DFT results

gaseous Ag(MeCp), name: (methylcyclopentadienyl)silver by B2GP-PLYP-D3(BJ)//ωB97X-D3(BJ) (remark: not checked against measurements) => IP_ad 6.95 eV
gaseous MoCl5(OH), name: pentachloro(hydroxo)molybdenum by ωB97M-V//ωB97X-D3(BJ) (remark: not checked against measurements; unsure, as CCSD(T) disagrees) => adiabatic ionisation potential (AIP) for forming the rearranged cation 8.73 eV, vertical photodetachment energy of the anion 5.08 eV